DFT results

1. trigonal Cd₃ZnSe₄ (cadmium zinc selenide) [P3m1]: PET-OMat-S (machine-learned potential) energy of formation -0.6 eV/atom
2. rhombohedral SrSiF₆ (strontium hexafluorosilicate) [R3̄]: LDA (remark: doubtful: it includes the strain energy of another functional's geometry) energy of formation -3.8 eV/atom
3. tetragonal Cd₃HgSe₄ (cadmium mercury selenide) [I4̄2m]: PET-OMAD-S (machine-learned potential) energy of formation -0.5 eV/atom
4. tetragonal TiNi₄ intermetallic [I4/m]: r2SCAN-L energy of formation -0.3 eV/atom
5. monoclinic K₂HSI [P2₁/m]: MACE-MPA-0+D3(BJ) (machine-learned potential) energy of formation -1.3 eV/atom
6. tetragonal BiRbFr₂H₂F₄ [I4/mmm]: HSE06 energy of formation -1.7 eV/atom
7. tetragonal Sr₂MnWO₆ (strontium manganese tungsten oxide) [I4/m]: PBEsol (remark: not the ground state) energy of formation -2.5 eV/atom
8. tetragonal Hf₃Ru₂Cu intermetallic [P4/mmm]: SCAN+rVV10 (remark: doubtful: it includes the strain energy of another functional's geometry) energy of formation -0.7 eV/atom
9. trigonal V₆N₂O [P3̄1m]: r2SCAN energy of formation -1.1 eV/atom
10. rhombohedral Zr₂GeC [R3m]: LDA energy of formation -0.9 eV/atom
11. monoclinic ThCaI₄Br₂ [C2]: rev-vdW-DF2 (remark: doubtful: it includes the strain energy of another functional's geometry) energy of formation -1.8 eV/atom
12. monoclinic In₂Na₂S₃Se [C2]: PBEsol energy of formation -0.8 eV/atom
13. Nb3VC2Si2 [Pm]: SevenNet-l3i5 (machine-learned potential) energy of formation -0.5 eV/atom
14. TiTaWAl [Pmmm]: LDA energy of formation -0.1 eV/atom
15. BeSe [P42/mnm]: r2SCAN energy of formation -0.9 eV/atom
16. cubic Cs₂TlGaCl₆ (cesium thallium gallium chloride) [Fm3̄m]: PET-OMAD-S (machine-learned potential) energy of formation -1.5 eV/atom
17. La2InCuSi2 [P-6m2]: HSE06 energy of formation -0.6 eV/atom
18. rhombohedral HfSeH₂ [R3m]: r2SCAN energy of formation -0.9 eV/atom
19. HfZr3Zn2 [P4mm]: PET-OMat-S (machine-learned potential) energy of formation -0.2 eV/atom
20. trigonal Ta₃NbVN₅ (tantalum niobium vanadium nitride) [P3m1]: PBEsol energy of formation -1.3 eV/atom
21. Li2GaAlO4 [I-4]: r2SCAN+D3(BJ) (remark: doubtful: it includes the strain energy of another functional's geometry) energy of formation -2.5 eV/atom
22. monoclinic Ge₂BiSbTe₅ [Cm]: LDA energy of formation -0.1 eV/atom
23. trigonal Zn₅Hg₃S₇Se [P3m1]: optB88-vdW (remark: doubtful: it includes the strain energy of another functional's geometry) energy of formation -0.6 eV/atom
24. BaHfTe3 [R-3c]: PBEsol energy of formation -1.1 eV/atom
25. orthorhombic Zn₂MgSrHF₇ [Amm2]: PBEsol energy of formation -2.6 eV/atom
26. tetragonal ZnAl₂Te₄ (zinc aluminum telluride) [P4/nbm]: r2SCAN energy of formation -0.2 eV/atom
27. Hf4PdGa [I422]: AM05 energy of formation -0.4 eV/atom
28. monoclinic RbK₂InCl₄ (rubidium potassium indium chloride) [P2/m]: PET-OMAD-S (machine-learned potential) energy of formation -1.7 eV/atom
29. tetragonal ZrCo₂P₂ (zirconium cobalt phosphide) [I4/mmm]: r2SCAN+rVV10 energy of formation -1.0 eV/atom
30. HZnOF [Pnma]: AM05 energy of formation -1.7 eV/atom
31. monoclinic VWSiGe₃ [Cm]: r2SCAN energy of formation -0.1 eV/atom
32. tetragonal Cd₃IrAu₂ intermetallic [P4/mmm]: MACE-MPA-0 (machine-learned potential) (remark: doubtful: it relaxed to a cell whose proportions differ from the given one's by over 8%) energy of formation 0.0 eV/atom